When AgZn2GaO4 [I-42m] is calculated with hybrid DFT (HSE06), the computed min. direct gap is 1.94 eV.